First-principles data

DFT-r2SCAN gives Ta2SiGe [#25] a mean density of states in a window of roughly ±0.4 eV centred on EF of 0.351 states/eV per atom.
DFT-PBEsol predicts that FrLiHgSe2 (francium lithium mercury selenide) [#119] has a minimum optical phonon frequency ω_min at the Γ point (imaginary modes negative) of 40.04 cm⁻¹.
TM predicts that a (110)-oriented surface of Ca4Al2N (calcium aluminum nitride) [#141] (d_slab = 8.5 Å) (remark: doubtful: it includes the strain energy of another functional's geometry) has a surface energy of 1.08 J/m2.
DFT-HSE06 predicts that sodium uranate(V) (NaUO3) [#62] (remark: doubtful) has a calculated largest Eg near the Fermi energy of 3.424 eV.
rVV10 predicts that a sodium dopant on a titanium site in ZrTiTe4 (zirconium titanium telluride) [#10] (substituted fraction x = 1/4) has a mean density of states in a window of roughly ±0.4 eV centred on EF of 0.458 states/eV per atom.
MS-PBEl predicts that an antimony dopant on an iron site in K2FeGeTe4 [#121] (substituted fraction x = 1/4) has a net spin magnetisation per cell of 11 Bohr magnetons and a largest on-site spin moment of 3.323 Bohr magnetons.
vdW-DF-C09 predicts that a sulfur dopant on a fluorine site (site 1 of 2) in MgMoF6 (magnesium molybdenum fluoride) [#12] (substituted fraction x = 1/24) (remark: doubtful: it includes the strain energy of another functional's geometry) has a substitution energy E_sub of 3.59 eV.
r²SCAN-L predicts that an isolated sheet of ZrTeHI [#160] (1 ML) (remark: doubtful) has an electron affinity of 2.75 eV.
DFT-r2SCAN gives the (100) surface of Hf2Zr3C5 [C2/m] (4.7 Å film) a surface energy of 4.09 J/m2.
DFT-r2SCAN gives the (11-20) surface of LuAgSn [P63mc] (9.2 Å film) an avg. NN distance rNN of 2.800 Å, a film thickness t from the outermost nuclear positions of 7.311 Å and a shortest interatomic distance d_min of 2.715 Å.
DFT-r2SCAN gives Mg2Pd3Sb (magnesium palladium antimonide) [#164] an average volume per atom of 16.6 A^3/atom.
N12 gives a zinc dopant on an aluminum site in MgTi2Ir2Co2Al [#115] (substituted fraction x = 1/4) a mean density of states in a window of roughly ±0.4 eV centred on EF of 0.467 states/eV per atom, a spin polarisation of the electronic states near the Fermi level of 34.85 %, a net spin magnetisation per cell of 2.969 Bohr magnetons and a largest on-site spin moment of 0.490 Bohr magnetons.